r2SCAN+rVV10 gives H2 adsorbed on a full inhibitor layer of octylphosphonic acid (bound by OctPO3H2 + OH* → PC8H18O3* + H2O; 0.7 per nm²) on methylated a-SiO2 representing SiOCH, with surface densities of 2.8 nm⁻² for Si-CH3 and 1.4 nm⁻² for OH (1.45 nm² surface unit cell) (remark: one patch of a glass that a learned potential made; the slab may have a lower form) a difference in cell dipole moment, after minus before adsorption (positive if its positive end points outward) of 0.03 e Å, a ZPE correction to E_ads of 0.05 eV and an adsorption entropy ΔS_ads at 250 °C and 1 bar, harmonic approximation of -74 J/(mol K). r2SCAN+rVV10 predicts that butanethiol adsorbed on β-Si3N4(0001) terminated with 6.0 Cl/nm² and 6.0 NH/nm² (1.50 nm² surface unit cell) has a difference in cell dipole moment, after minus before adsorption (positive if its positive end points outward) of -0.09 e Å, a ZPE correction to E_ads of 0.02 eV and an adsorption entropy ΔS_ads at 250 °C and 1 bar, harmonic approximation of -159 J/(mol K).